Simulation summary

Ba-doped antipolar orthorhombic Pbca HfO2 with 3.12% Ba on the cation sites and 1.56% charge-compensating O vacancies on the O sites, coherent with the (111) plane of the polar phase at -3% biaxial strain, in its own most stable orientation, one SQS supercell (Hf31BaO63); GGA-PBEsol (remark: not checked against measurements); total energy relative to the ferroelectric orthorhombic (Pca2_1) film -35.4 meV per formula unit
o-HfO2 (Pbcn), coherent with the (101) plane of the polar phase at +2% biaxial strain, in its own most stable orientation; r²SCAN (remark: not checked against measurements); total energy relative to the ferroelectric orthorhombic (Pca2_1) film 9.0 meV per formula unit
centrosymmetric orthorhombic (Pbcn) HfO2 with Ce dopants on 6.25% of the metal sites, coherent with the (001) plane of the polar phase at +2% biaxial strain, in its own most stable orientation, one SQS supercell (Hf30Ce2O64); r²SCAN (remark: not checked against measurements); total energy relative to the ferroelectric orthorhombic (Pca2_1) film 80.1 meV per formula unit
antipolar orthorhombic (Pbca) Hf0.5Zr0.5O2 with Mg on 3.12% of the cation sites and compensating vacancies on 1.56% of the O sites, clamped to the polar phase's (001) plane at -2% biaxial strain, in its own lowest orientation, one quasi-random Zr16Hf15MgO63 cell; LDA (remark: not checked against measurements); total energy relative to the ferroelectric orthorhombic (Pca2_1) film -44.5 meV per formula unit
vacancy-compensated Ca-doped HfO2 (monoclinic, P21/c) with 3.12% Ca on cation sites and 1.56% vacancies on O sites, coherent with the (111) plane of the polar phase at +2% biaxial strain, in its own most stable orientation, one SQS supercell (Hf31CaO63); GGA-PBEsol (remark: not checked against measurements); total energy relative to the ferroelectric orthorhombic (Pca2_1) film -16.0 meV per formula unit
Al-doped antipolar orthorhombic Pbca HfO2 with 6.25% Al on the cation sites and 1.56% charge-compensating O vacancies on the O sites, coherent with the (111) plane of the polar phase at -2% biaxial strain, in its own most stable orientation, one SQS supercell (Hf30Al2O63); HSE06 on r2SCAN+rVV10 geometries (remark: not checked against measurements; the polar phase is strongly distorted); total energy relative to the ferroelectric orthorhombic (Pca2_1) film 16.2 meV per formula unit
polar o-ZrO2 with 3.12% of the cations replaced by Ba and 1.56% of the O sites left vacant as compensation, coherent with the (001) plane of the polar phase at +1% biaxial strain, in its own most stable orientation, one SQS supercell (Zr31BaO63); r²SCAN (remark: not checked against measurements); total energy relative to the ferroelectric orthorhombic (Pca2_1) film -5.2 meV per formula unit
antipolar orthorhombic (Pbca) ZrO2 doped with 6.25 cat.% Ge, coherent with the (111) plane of the polar phase at 0% biaxial strain, in its own most stable orientation, one SQS supercell (Zr30Ge2O64); LDA (remark: not checked against measurements); total energy relative to the ferroelectric orthorhombic (Pca2_1) film 10.0 meV per formula unit
Y-doped tetragonal (P42/nmc) Hf0.5Zr0.5O2 with Y on 6.25% of cation sites and compensating vacancies on 1.56% of O sites, coherent with the (001) plane of the polar phase at -1% biaxial strain, in its own most stable orientation, one SQS supercell (Hf15Zr15Y2O63); LDA (remark: the same calculation in r2SCAN+rVV10 missed its lab check); total energy relative to the ferroelectric orthorhombic (Pca2_1) film 4.3 meV per formula unit
polar o-ZrO2 with 6.25% of the cations replaced by Sc and 1.56% of the O sites left vacant as compensation, coherent with the (111) plane of the polar phase at +2% biaxial strain, in its own most stable orientation, one SQS supercell (Zr30Sc2O63); LDA (remark: not checked against measurements); total energy relative to the ferroelectric orthorhombic (Pca2_1) film 0.0 meV per formula unit
vacancy-compensated La-doped Hf0.5Zr0.5O2 (monoclinic, P21/c) with 6.25% La on cation sites and 1.56% vacancies on O sites, coherent with the (111) plane of the polar phase at 0% biaxial strain, in its own most stable orientation, one SQS supercell (Hf15Zr15La2O63); r2SCAN+rVV10 (remark: not checked against measurements; the monoclinic phase is strongly distorted); total energy relative to the ferroelectric orthorhombic (Pca2_1) film 64.8 meV per formula unit
antipolar orthorhombic (Pbca) Hf0.5Zr0.5O2 with Sc on 6.25% of the cation sites and compensating vacancies on 1.56% of the O sites, clamped to the polar phase's (111) plane at -3% biaxial strain, in its own lowest orientation, one quasi-random Hf15Zr15Sc2O63 cell; HSE06 on r2SCAN+rVV10 geometries (remark: not checked against measurements); total energy relative to the ferroelectric orthorhombic (Pca2_1) film -14.2 meV per formula unit
Sr-doped tetragonal (P42/nmc) ZrO2 with Sr on 3.12% of cation sites and compensating vacancies on 1.56% of O sites, coherent with the (111) plane of the polar phase at -2% biaxial strain, in its own most stable orientation, one SQS supercell (Zr31SrO63); r2SCAN+rVV10 (remark: this method missed its lab check); total energy relative to the ferroelectric orthorhombic (Pca2_1) film -6.3 meV per formula unit
polar o-ZrO2 with 6.25% of the cations replaced by Al and 1.56% of the O sites left vacant as compensation, coherent with the (111) plane of the polar phase at -1% biaxial strain, in its own most stable orientation, one SQS supercell (Zr30Al2O63); HSE06 on r2SCAN+rVV10 geometries (remark: not checked against measurements; the polar phase is strongly distorted; the best-oriented polar phase is strongly distorted); total energy relative to the ferroelectric orthorhombic (Pca2_1) film 0.0 meV per formula unit
antipolar orthorhombic (Pbca) HfO2 doped with 6.25 cat.% Si, coherent with the (111) plane of the polar phase at +1% biaxial strain, in its own most stable orientation, one SQS supercell (Hf30Si2O64); r²SCAN (remark: not checked against measurements); total energy relative to the ferroelectric orthorhombic (Pca2_1) film 34.1 meV per formula unit
m-Hf0.5Zr0.5O2 (P21/c), coherent with the (001) plane of the polar phase at -2% biaxial strain, in its own most stable orientation, one SQS supercell (Hf16Zr16O64); GGA-PBEsol (remark: not checked against measurements); total energy relative to the ferroelectric orthorhombic (Pca2_1) film -46.8 meV per formula unit
vacancy-compensated Al-doped Hf0.5Zr0.5O2 (monoclinic, P21/c) with 6.25% Al on cation sites and 1.56% vacancies on O sites, coherent with the (111) plane of the polar phase at -2% biaxial strain, in its own most stable orientation, one SQS supercell (Hf15Zr15Al2O63); HSE06 on r2SCAN+rVV10 geometries (remark: not checked against measurements; the polar phase is strongly distorted; the monoclinic phase is strongly distorted); total energy relative to the ferroelectric orthorhombic (Pca2_1) film -11.1 meV per formula unit
Ce-substituted Pca2₁ ZrO2, 6.25% of cation sites, coherent with the (111) plane of the polar phase at -3% biaxial strain, in its own most stable orientation, one SQS supercell (Zr30Ce2O64); r²SCAN (remark: not checked against measurements); total energy relative to the ferroelectric orthorhombic (Pca2_1) film -0.8 meV per formula unit
ferroelectric orthorhombic (Pca2_1) HfO2 with 1.56% uncompensated oxygen vacancies (per O site), Hf32O63 supercell in its lowest-energy orientation, clamped to the 0% biaxially strained (111) plane of the polar phase; HSE06 on r2SCAN+rVV10 geometries (remark: not checked against measurements); total energy relative to the ferroelectric orthorhombic (Pca2_1) film 0.2 meV per formula unit
antipolar orthorhombic (Pbca) Hf0.5Zr0.5O2 doped with 6.25 cat.% Ce, coherent with the (001) plane of the polar phase at +1% biaxial strain, in its own most stable orientation, one SQS supercell (Hf15Zr15Ce2O64); LDA (remark: not checked against measurements); total energy relative to the ferroelectric orthorhombic (Pca2_1) film -14.2 meV per formula unit
Ca-doped tetragonal (P42/nmc) ZrO2 with Ca on 3.12% of cation sites and compensating vacancies on 1.56% of O sites, coherent with the (111) plane of the polar phase at 0% biaxial strain, in its own most stable orientation, one SQS supercell (Zr31CaO63); LDA (remark: the same calculation in r2SCAN+rVV10 missed its lab check); total energy relative to the ferroelectric orthorhombic (Pca2_1) film -1.6 meV per formula unit
antipolar orthorhombic (Pbca) Hf0.5Zr0.5O2 doped with 6.25 cat.% Ge, coherent with the (111) plane of the polar phase at -1% biaxial strain, in its own most stable orientation, one SQS supercell (Hf15Zr15Ge2O64); HSE06 on r2SCAN+rVV10 geometries (remark: not checked against measurements); total energy relative to the ferroelectric orthorhombic (Pca2_1) film 11.4 meV per formula unit
Ti-doped m-Hf0.5Zr0.5O2 (P21/c), 6.25 cat% Ti, coherent with the (001) plane of the polar phase at -2% biaxial strain, in its own most stable orientation, one SQS supercell (Hf15Zr15Ti2O64); GGA-PBEsol (remark: not checked against measurements); total energy relative to the ferroelectric orthorhombic (Pca2_1) film -51.4 meV per formula unit
Ga-doped antipolar orthorhombic Pbca Hf0.5Zr0.5O2 with 6.25% Ga on the cation sites and 1.56% charge-compensating O vacancies on the O sites, coherent with the (001) plane of the polar phase at -1% biaxial strain, in its own most stable orientation, one SQS supercell (Hf15Zr15Ga2O63); GGA-PBEsol (remark: not checked against measurements); total energy relative to the ferroelectric orthorhombic (Pca2_1) film -7.7 meV per formula unit
Gd-doped antipolar orthorhombic Pbca Hf0.5Zr0.5O2 with 6.25% Gd on the cation sites and 1.56% charge-compensating O vacancies on the O sites, coherent with the (111) plane of the polar phase at 0% biaxial strain, in its own most stable orientation, one SQS supercell (Hf15Zr15Gd2O63); HSE06 on r2SCAN+rVV10 geometries (remark: not checked against measurements); total energy relative to the ferroelectric orthorhombic (Pca2_1) film -6.0 meV per formula unit
polar orthorhombic (Pca21) ZrO2 with Gd on 6.25% of the cation sites and compensating vacancies on 1.56% of the O sites, clamped to the polar phase's (111) plane at +1% biaxial strain, in its own lowest orientation, one quasi-random Zr30Gd2O63 cell; GGA-PBEsol (remark: not checked against measurements); total energy relative to the ferroelectric orthorhombic (Pca2_1) film 0.0 meV per formula unit
Ti-substituted Pca2₁ ZrO2, 6.25% of cation sites, coherent with the (001) plane of the polar phase at -3% biaxial strain, in its own most stable orientation, one SQS supercell (Zr30Ti2O64); r2SCAN+rVV10 (remark: not checked against measurements); total energy relative to the ferroelectric orthorhombic (Pca2_1) film -59.1 meV per formula unit
Ca-doped antipolar orthorhombic Pbca Hf0.5Zr0.5O2 with 3.12% Ca on the cation sites and 1.56% charge-compensating O vacancies on the O sites, coherent with the (001) plane of the polar phase at +3% biaxial strain, in its own most stable orientation, one SQS supercell (Zr16Hf15CaO63); HSE06 on r2SCAN+rVV10 geometries (remark: not checked against measurements); total energy relative to the ferroelectric orthorhombic (Pca2_1) film -20.6 meV per formula unit
Mg-doped tetragonal (P42/nmc) ZrO2 with Mg on 3.12% of cation sites and compensating vacancies on 1.56% of O sites, coherent with the (111) plane of the polar phase at -1% biaxial strain, in its own most stable orientation, one SQS supercell (Zr31MgO63); GGA-PBEsol (remark: the same calculation in r2SCAN+rVV10 missed its lab check); total energy relative to the ferroelectric orthorhombic (Pca2_1) film 11.1 meV per formula unit
Ti-substituted Pca2₁ HfO2, 6.25% of cation sites, coherent with the (111) plane of the polar phase at +2% biaxial strain, in its own most stable orientation, one SQS supercell (Hf30Ti2O64); HSE06 on r2SCAN+rVV10 geometries (remark: not checked against measurements); total energy relative to the ferroelectric orthorhombic (Pca2_1) film 0.0 meV per formula unit
Sc-doped tetragonal (P42/nmc) HfO2 with Sc on 6.25% of cation sites and compensating vacancies on 1.56% of O sites, coherent with the (001) plane of the polar phase at -3% biaxial strain, in its own most stable orientation, one SQS supercell (Hf30Sc2O63); r²SCAN (remark: the same calculation in r2SCAN+rVV10 missed its lab check; the tetragonal cell has distorted in this method); total energy relative to the ferroelectric orthorhombic (Pca2_1) film 21.1 meV per formula unit
polar orthorhombic (Pca21) HfO2 with Sr on 3.12% of the cation sites and compensating vacancies on 1.56% of the O sites, clamped to the polar phase's (001) plane at -3% biaxial strain, in its own lowest orientation, one quasi-random Hf31SrO63 cell; LDA (remark: not checked against measurements); total energy relative to the ferroelectric orthorhombic (Pca2_1) film -63.1 meV per formula unit